First-principles data

We ran HSE06 on the (V_{Si} + As_{Si}) complex in alpha-quartz silica in P3₂21 (in its lowest form at each charge) (remark: depends on the cell's size; the supercell may bias an open shell's anisotropy; not checked against measurements) and found that its change in formation energy per unit tensile biaxial strain in the (001) plane for charge state +1 with the Fermi level at the valence band maximum is 14 meV/%, its minimum ∂E_form/∂ε over orientations, uniaxial tension along [100] with lateral relaxation, charge state +1, Fermi level at E_v is -53 meV/% and its upper limit over orientations of the formation energy vs. tensile strain slope, uniaxial stress along [100], charge +1, Fermi energy at the valence band edge is 74 meV/%.
We ran r2SCAN on C on O's site next to Fe on Ga's site in beta-Ga2O3 in C2/m (in its lowest form at each charge) (remark: the pair may not be bound; the supercell may bias an open shell's anisotropy; not checked against measurements) and found that its strain derivative of the formation energy in charge state 0 under tensile biaxial strain in the (001) plane is -262 meV/% and its strain coefficient of the formation energy for uniaxial stress along [100], tension positive, charge state q = 0 is -113 meV/%.
We ran HSE06 on Cr on Al's site in rhombohedral LaAlO3 in R-3c (in its lowest form at each charge) (remark: rough, as the host's stress is far from linear; the supercell may bias an open shell's anisotropy; not checked against measurements) and found that its change in formation energy per unit tensile biaxial strain in the (001) plane for charge state +1 with the Fermi level at the valence band maximum is -38 meV/%, its minimum ∂E_form/∂ε over orientations, uniaxial tension along [100] with lateral relaxation, charge state +1, Fermi level at E_v is -13 meV/% and its upper limit over orientations of the formation energy vs. tensile strain slope, uniaxial stress along [100], charge +1, Fermi energy at the valence band edge is -1 meV/%.
When Al on Hf's site next to Ta on Hf's site in monoclinic HfO2 in P21/c (in its lowest form at each charge) is calculated with r2SCAN (remark: the pair may not be bound; the supercell may bias an open shell's anisotropy; not checked against measurements), the change in formation energy per unit tensile biaxial strain in the (001) plane for charge state -2 with the Fermi level at the valence band maximum is 127 meV/% and the strain derivative of the defect formation energy under uniaxial tension along [100], charge state -2, Fermi level at the VBM is -85 meV/%.
When the (Y_{Hf} + La_{Hf}) complex in hafnon (hafnium silicate) (in its lowest form at each charge) is calculated with HSE06 (remark: the supercell may bias an open shell's anisotropy; not checked against measurements), the change in formation energy per unit tensile biaxial strain in the (001) plane for charge state -1 with the Fermi level at the valence band maximum is -468 meV/%, the minimum ∂E_form/∂ε over orientations, uniaxial tension along [100] with lateral relaxation, charge state -1, Fermi level at E_v is -238 meV/% and the upper limit over orientations of the formation energy vs. tensile strain slope, uniaxial stress along [100], charge -1, Fermi energy at the valence band edge is -207 meV/%.